Computed values

Within PBE+D3(BJ), the (110) surface of LiPN2 (I-42d) (4.8 Å film) is found to have an EA of 2.9 eV.
The (101) surface of stishovite (SiO2) (P42/mnm) (6.8 Å film) was studied in HSE06@PBE, where its EA equals 2.1 eV. Measurements on SiO2 (amorphous) find an electron affinity of 0.9 eV (300 K, approximate).